Calculated properties

DFT-r2SCAN predicts that F substituting for O (site 2 of 3) in Pb2ZrTiO6 (space group I4mm) (8.33% F) has a M_tot per cell of 0.957 μ_B and a largest atomic spin magnetic moment of 0.532 μ_B.

rev-vdW-DF2 gives the (100) surface plane of CaYAgGe (space group C2/m, no. 12) (film thickness 16.6 Å) a vacuum work function of 3.0 eV.

DFT-PBE gives IrPt2Cu3 (space group P3m1, no. 156) (remark: doubtful: the k-mesh, or the interpolation on it, may be too coarse) a largest atomic spin magnetic moment of 0.404 μ_B.

SevenNet-0 (machine-learned potential) gives a neutral C vacancy in Zn5C2Te (space group P31m) (under -2% of biaxial strain in the (0001) plane (on the ordered crystal's own axes), 24-atom cell, from the pure elements) a ΔE_f of -1.3 eV.